Calculated properties

## ordered CdSe0.5Te0.5 (P3m1, no. 156)
PBEsol results
remark: doubtful: it includes the strain energy of another functional's geometry
formation energy: -0.45 eV/atom

## GeIn2Te4 (R-3m, no. 166)
LDA results
bulk elastic modulus: 37 GPa